Simulation summary

Q: What does PBEsol on r²SCAN geometries give for one impact of a neutral 25 eV Br atom on fluorinated m-HfO<sub>2</sub>(-111) slab with F coverage of 18.3 nm⁻² (θ<sub>i</sub> = 0°, b = 1.14 Å from F at +1.0 Å and 1.30 Å from Hf at −0.5 Å relative to the top, T<sub>slab</sub> = 0 K) (remark: not checked against measurements; one trajectory, not a mean; too near zero to tell its sign)?
A: The net energy change of the relaxed slab plus any departed species at rest, relative to the pristine slab and the free projectile is 0.00 eV.

Q: What does RPBE on r²SCAN geometries give for one impact of a neutral 25 eV Cl atom on restructured amorphous Si<sub>3</sub>N<sub>4</sub> with fluorine and NH (perpendicular incidence, path 1.77 Å from H lying 0.7 Å above the top and 1.30 Å from N lying at the top itself, slab temperature 0 K) (remark: not checked against measurements; a longer run might end differently; one trajectory, not a mean; a learned potential made the glass)?
A: The irreversible energy change: relaxed slab with the Cl and all ejecta at rest, over the untouched slab and the free projectile is -0.58 eV.

Task: estimate the PBEsol on r²SCAN geometries result for one impact of a neutral 35 eV Ar atom on Si(100)-2×1 fully covered by Br-Si-Si-Br dimers (incidence 0° from the normal, target 0.1 Å from the outermost atom, Br, straight path 0.10 Å from Br elevated 2.1 Å above the top and 0.70 Å from Si at the top, T<sub>slab</sub> = 0 K) (remark: not checked against measurements; one trajectory, not a mean).
Answer: net energy change of the relaxed slab plus any departed species at rest, relative to the pristine slab and the free projectile 1.35 eV

Q: What does r²SCAN+rVV10 on r²SCAN geometries give for one impact of a neutral 25 eV Ar atom on W(110) loaded with 7.1 Cl per nm², starting from the bare surface (perpendicular incidence, path 1.48 Å from Cl lying 1.9 Å above the top and 0.57 Å from W lying at the top itself, slab temperature 0 K) (remark: not checked against measurements; one trajectory, not a mean)?
A: The net energy change of the relaxed slab plus any departed species at rest, relative to the pristine slab and the free projectile is 1.66 eV.